First-principles data

| crystal | symmetry | system | functional | result |
|---|---|---|---|---|
| Y2Al2Ge | Cmcm | - | r²SCAN | permittivity at 633 nm (ε1) 7.8; permittivity at 633 nm (ε2) 16 |
| La4RuTe3 | P2/c | Ru-99 Moessbauer spectrometry | r2SCAN+rVV10 | isomer shift against Ru metal (Ru) 0.47 mm/s; quadrupole coupling (Ru) -1.71 mm/s; field gradient Vzz (Ru) -22.1 ×10²¹ V/m²; field gradient's asymmetry (Ru) 0.04 |